Computed values

compound & symmetry & system & theory & remark & result \\
\hline
Ta$_{2}$C & P$\bar{3}$m1 & gallium at the carbon position, chemical potentials bounded by the elemental phases or spontaneous vacancy formation, competing compounds not considered & r2SCAN meta-GGA & not checked against measurements & solution energy of Ga under Ta-rich conditions, relative to bulk Ga 3.51 eV; solution energy of Ga under C-rich conditions, relative to bulk Ga 5.71 eV \\
[Cu(NO$_{3}$)$_{3}$(H$_{2}$O)$_{3}$]⁻ in aqueous solution & - & octahedral, doublet, ligand bound by 3 O; ligand, in any protonation state: nitrate & B3LYP-D4/C-PCM with 12 explicit outer waters & - & average Cu–O bond distance to the ligand 2.278 Å; ⟨r(Cu–OH2)⟩ 1.991 Å; number of H-bonds donated to outer-shell waters 3; number of H-bonds accepted by the solute from the outer waters 9 \\
amorphous oxide with a metal composition of In:Ga:Zn = 2:1:3 & - & O atom (neighbours Ga at 1.86 Å (which has 4 O), Zn at 1.96 Å (4 O), Zn at 2.05 Å (4 O), In at 2.26 Å (6 O)), defect-free, melt-quenched sample 3, broadened by 1 eV, energy scale aligned to the experimental peak of ZnO & LAK with a full core hole on r2SCAN geometries & such values missed their lab check; a learned potential made the glass & oxygen K-edge XAS onset (0.25 Mb cross-section threshold) 532.41 eV; center of gravity of the O K-edge absorption from 528 to 548 eV 538.56 eV; energy of the 1st of 3 peaks in the oxygen K-edge X-ray absorption spectrum 534.3 eV; O K-edge absorption peak energy (2nd of 3 peaks) 537.8 eV; energy of the 3rd of 3 peaks in the O K-edge XAS spectrum 540.6 eV \\
α-cristobalite SiO$_{2}$(101) at a hydroxyl coverage of 4.9 nm⁻² (one OH per silanol Si) & - & reaction O-SiHCl2* + H2 → O-SiH2Cl* + HCl (co-reactant's ligand exchange; following O-H* + SiHCl3 → O-SiHCl2* + HCl; the grafted Si is bonded to one O of the surface), simulation cell of area 1.63 nm² & RPBE//r2SCAN+rVV10 & not checked against measurements & energy change on reactant adsorption (adsorbed minus separated) 0.02 eV; ΔE$_{rxn}$ (separated reactants → separated products) 0.87 eV; ΔE from infinitely separated reactants to infinitely separated products for the best of the sites tested 0.75 eV; net energy change for adsorption plus surface reaction, starting from separated reactants and excluding product desorption 0.97 eV; desorption energy of the gas-phase product -0.10 eV \\
the reaction SiH4* → SiH3* + H* on Si-terminated TaSi2(10-12) precovered with 11.8 Si per nm² & - & 1.53 nm² cell & RPBE//rev-vdW-DF2 & the reactant is unbound in this method, so this means little & activation energy from the adsorbed reactant 0.48 eV \\
I-covered Ru(0001) (4.0 I atoms per nm² on the terrace) & - & etch step *RuI + *I → RuI2(g) (the Ru is an adatom, and takes I from the terrace), cell area 1.01 nm² & r2SCAN+rVV10 & not checked against measurements & activation energy barrier 0.27 eV; reverse barrier height referenced to the adsorbed products 0.07 eV \\
OH-terminated m-ZrO$_{2}$($\bar{1}$11) (4.5 bridging OH nm⁻²) & - & C atom (bonded to O and Co; one of 6 alike) of intact adsorbed dicobalt hexacarbonyl tert-butylacetylene, coverage = 0.75/nm2 & r2SCAN on r2SCAN+rVV10 geometries & at best metastable, as a reacted form is lower & Q$_{Bader}$ of C (ground state) 1.02 e; initial-state ΔBE(C 1s) range across like atoms (max − min) 0.34 eV \\
gas-phase proton-transfer reaction Ti(NH$_{2}$)Br$_{3}$ + NH$_{3}$ → Ti(NH$_{2}$)$_{2}$Br$_{2}$ + HBr & - & - & ωB97X-D3(BJ) & - & entropy change from separated reactants to the transition state on the singlet potential energy surface at 298 K and 1 bar -161.3 J/(mol K); ZPE(TS) − ΣZPE(isolated reactants) for the singlet path -7.3 kJ mol⁻¹ \\